Calculated properties

Sc(CH3)Cp2 adsorbed on Al/Sc-terminated Al3Sc(111)
functional: rev-vdW-DF2
remark: this method missed its lab check; some starts fell apart, so it may be short-lived
formation energy E_f with respect to solid scandium and gaseous CH4 and H2: 8.47 eV

beta-trisilicon tetranitride, complex formed by an interstitial H atom and a C dopant on a Si site, ground-state configuration in each charge state
functional: DFT-r2SCAN
remark: not checked against measurements
ε(+1/−1) − E_v: 2.21 eV
pressure coefficient of the energy separation from the VBM up to the (+1/-1) level: 0 meV/GPa
linear pressure coefficient of E_CBM − ε(+1/-1): 14 meV/GPa

a-SiO2 (4.1 OH/nm²), reaction O-H* + HfCp(NMe2)3 → O-Hf(C5H5)(NMe2)2* + HNMe2 (HfCp(NMe2)3 = (cyclopentadienyl)tris(dimethylamido)hafnium) at a full inhibitor layer of trimethoxy(propyl)silane (bound by Si(nPr)(OMe)3 + H* → SiC5H13O2* + CH4O; 2.8 per nm²), less one molecule per cell,, 1.45 nm² supercell
functional: HSE06-D3(BJ)//r2SCAN+rVV10
remark: not checked against measurements; one patch of a glass that a learned potential made; the slab has a lower form
energy of the separated products relative to the separated reactants: -0.63 eV

low-density a-InGaZnO4 model with ρ = 5.24 g·cm⁻³, O atom (bonded to 1 In, 1 Ga and 1 Zn; 3.79 Å from the defect) at an O vacancy (charge 0; the missing O was bonded to 1 Ga and 2 Zn; nearest metals Ga at 1.6 Å, Zn at 1.7 Å, Zn at 2.1 Å, Zn at 2.9 Å and Ga at 3.0 Å)
functional: DFT-r2SCAN
remark: not checked against measurements; a learned potential made the glass; includes a lasting rearrangement of the glass; with the core hole its sign may differ
initial-state chemical shift of the O 1s binding energy from its mean in the defect-free film: 0.14 eV
initial-state O 1s core-level binding energy shift relative to the same atom in the defect-free structure: 0.38 eV

cubic aluminium nitride in F-43m, cubic, B_Al at the (111) intrinsic stacking fault, q = 0
functional: r2SCAN (VASP)
Q_Bader(B), site nearest the fault plane: 2.2 e
closest boron–nitrogen contact at the position nearest the plane of the fault: 1.647 Å
B off-site displacement (site nearest the fault plane): 0.03 Å
boron Bader net charge away from the fault (bulk-like site): 2.2 e
shortest B–N bond length far from the fault: 1.681 Å
off-site shift Δr(B) at a site remote from the fault: 0.00 Å

reaction Ru(CH3)Cp(CO)2* → Ru(CH3)(CO)2* + (Cp)* on Ru(0001)
functional: harmonic transition-state theory on rev-vdW-DF2
remark: this method missed its lab check on barriers; it probably has a faster way to split; DFT didn't follow the whole path
log10 of the forward rate constant in s⁻¹ at 200 °C: 6.0
log10 of the forward rate constant in s⁻¹ at 300 °C: 7.3
log10 of the forward rate constant in s⁻¹ at 400 °C: 8.2
log10 of the reverse rate coefficient in s⁻¹ per surface site at 300 °C, for unit coverages of the reacting species: -3.2
log10 of the reactive sticking coefficient at 300 °C: 0.0

Si(100)-(2×1), with one H on each dimer atom, C atom (in C11H21O2; bonded to 2 C and O) of reacted 2,2,6,6-tetramethyl-3,5-heptanedione (enol) (turned into C11H21O2 (with H from the slab, on Si)), coverage 0.42 per nm²
functional: r2SCAN ΔSCF on r2SCAN+rVV10 geometries
remark: its lab check passed, but had no case like this; other products may be lower
C 1s core-level binding energy (CLBE, from the surface's pre-adsorption vacuum level, aligned to one measured peak): 290.47 eV

rocksalt Al0.83Sc0.17N with O on 12.5% of the anion sites and compensating vacancies on 4.17% of the cation sites, zero stress, one Al38Sc8N42O6 special quasirandom structure (SQS)
functional: DFT (LDA)
remark: the same calculation in r2SCAN+rVV10 missed its lab check
total energy difference with respect to the wurtzite phase: 84.0 meV per formula unit

Cl-transfer step from adsorbed SiH3Cl to the Mo(110) surface, SiH3Cl* → SiH3* + Cl*
functional: RPBE//rev-vdW-DF2
remark: it probably has a faster way to split; the saddle is mainly another motion than the bond's breaking
transition-state energy relative to the adsorbed reactant: 0.37 eV
E_TS relative to the gas-phase reactant: -1.45 eV

bixbyite diindium trioxide, complex formed by a Si dopant on an In site and a N dopant on an O site, charge +1, spin 1/2, on the In site with 6 O at a mean 2.19 Å, about C1 symmetry, nucleus: In with 1 N at 2.08 Å and 5 O at 2.16 to 2.48 Å, 2.08 Å from the atom with the most spin
functional: DFT-HSE06
remark: this charge is never the stable one; the isotropic part lacks core polarization
smallest-magnitude principal value of the ¹¹⁵In hyperfine tensor: -255 MHz
principal ¹¹⁵In hyperfine coupling constant of intermediate magnitude: -258 MHz
largest-magnitude principal value of the ¹¹⁵In hyperfine tensor: -266 MHz

bare TiSi2 (001) substrate (C54 phase), I atom (bonded to Hf, and to Ti of the surface; one of 4 alike) of intact adsorbed HfI4, areal coverage of 0.64 per square nanometer
functional: r2SCAN ΔSCF on r2SCAN+rVV10 geometries
remark: not checked against measurements; the thin slab distorts; the surface is metastable, as it has a lower form
I 3d5/2 XPS chemical shift referenced to I bonded to Hf in the free HfI4 molecule after addition of the adsorbate-free surface's work function: -2.82 eV
initial-state contribution to the I 3d5/2 core-level shift relative to I bonded to Hf in gas-phase HfI4, with the work function of the adsorbate-free surface added: -0.74 eV
final-state relaxation contribution to the I 3d5/2 chemical shift from iodine bonded to hafnium in the free HfI4 molecule, vacuum-referenced by adding the adsorbate-free surface's work function: -2.08 eV

SiMe2Cl2 adsorbed on hydroxylated monoclinic HfO2(-111), with 2.3 terminal OH and 2.3 bridging OH per nm², coverage 0.76 per nm², reacted: split into SiC2H6Cl (on Hf and O) and Cl (on Hf), 1 Si-Cl bond opened
functional: HSE06-D3//r2SCAN+rVV10
remark: not checked against measurements; other products may be lower
reactive adsorption energy relative to the gas-phase molecule (negative = exothermic): -2.45 eV

H3PO4-assisted hydrolysis of the Si–O bond in the silicon oxynitride cluster model Si(NH2)2(OH)-OSiH3 in aqueous solution, 3 added explicit waters, c(etchant) = 1 mol/L, along the associative path
functional: ωB97M-V/SMD//B3LYP-D4
remark: this method missed its lab check
ΔE_el(TS4, H transfer) vs. separated reactants: -136.8 kJ/mol
electronic energy change from the separate reactants to the fourth intermediate (adduct): -137.4 kJ/mol
electronic energy of TS5 (Si–O bond cleavage) relative to the separated reactants: -108.3 kJ/mol
electronic energy of INT5 (adduct) relative to the isolated reactants: -144.9 kJ/mol
electronic energy of the sixth transition state relative to the separated reactants (Si-O forms): -96.4 kJ/mol
electronic energy of the sixth intermediate relative to the separated reactants (adduct): -123.6 kJ/mol

aqueous reaction H3PO4 + In(OH)2(NHIn(OH)2(H2O))(H2O) → P(O)(OH)2(OIn(OH)2(H2O)) + In(OH)2(NH2)(H2O), undissociated species, c = 1 mol/L, pure H2O as implicit solvent only
functional: PBE0-D3(BJ)/SMD//B3LYP-D4
remark: checked against only a few measurements
free energy of reaction ΔG_r (T = 25 °C): -46.3 kJ/mol

the reaction cyclo[CH2CH2CH2CH2CH2]* → cyclo[CH2CH2CH2CH2CH]* + H* on Rh(211)
functional: RPBE//rev-vdW-DF2
remark: the reactant is unbound in this method, so this means little
transition-state energy relative to the adsorbed reactant: 0.61 eV

SiCl2 adsorbed on Si-terminated NiSi2(111)
functional: optB88-vdW//rev-vdW-DF2
remark: the same calculation in rev-vdW-DF2 missed its lab check on binding energies
Gibbs adsorption energy within the harmonic approximation at 200 °C and 10 Pa: -0.48 eV
Gibbs adsorption energy within the harmonic approximation at 300 °C and 10 Pa: -0.22 eV
Gibbs adsorption energy within the harmonic approximation at 400 °C and 10 Pa: 0.03 eV